Within HSE06+D3, triclinic C₁₆H₄Cl₄N₄ [No. 2] (at 0.5 GPa) is found to have a first-shell Cl bond distance (max.) of 1.704 Å and a dilatation ΔV/V of -4.393 %.